Simulation summary

a-HfO2 with an OH site density of 6.7 sites/nm², reaction [C4H9S]* + HfCpCl3 → Cl* + [C4H9S]Hf(C5H5)Cl2 (HfCpCl3 = trichloro(cyclopentadienyl)hafnium) at a full inhibitor layer of butanethiol (bound by BuSH + OH* → C4H9S* + H2O; 3.3 per nm²), 1.19 nm² surface unit cell; ωB97M-V//r2SCAN+rVV10 (remark: not checked against measurements; in the adsorbed product the ligand only bridges to the surface; one patch of a glass that a learned potential made); reaction energy before product desorption, relative to the separated reactants: -0.85 eV